With RPBE//rev-vdW-DF2, we obtain for the Si-terminated PtSi(011) surface with adsorbed O atoms (lattice axes b < a < c) (1.58 nm² cell) (remark: not checked against measurements; the surface itself rearranges; lies above a mixture of thinner and denser layers in rev-vdW-DF2; may be far too high, as forms that rebuild the surface were set aside) an average formation energy per adsorbed species at 10.1 per square nanometre, relative to O2 in the gas phase of -2.42 eV.
With HISS, we obtain for a substitutional chlorine impurity (Cl_O) in amorphous InGaZnO4 prepared by melt quenching at 3 K/ps (mean over sites) (remark: a learned potential made the glass; not checked against measurements) a reaction energy for filling the oxygen vacancy with ½Cl2 (charge state 0 → +1, Fermi level at the CBM, negative if favorable) of -1.64 eV and a reaction energy for filling the oxygen vacancy with ½Cl2 (charge state +2 → +1, Fermi level at the CBM, negative if favorable) of -2.37 eV.